First-principles data

Ge$_2$YZn$_2$ [I4/mmm] / r2SCAN / share of sunlight that a flat surface absorbs: 38 % / plasmonic quality −ε1/ε2 at 800 nm: 0.16 / reflectance at 800 nm: 56 % / transmittance of daylight through a film 10 nm thick: 20 % / contrast of the reflectance between polarisations at 800 nm: 31 points
Co$_2$KSe$_2$ [I4/mmm] / r2SCAN+rVV10 / share of sunlight that a flat surface absorbs: 73 % / plasmonic quality −ε1/ε2 at 1064 nm: 0.00 / reflectance at 1064 nm: 29 % / transmittance of daylight through a film 10 nm thick: 53 % / contrast of the reflectance between polarisations at 1064 nm: 11 points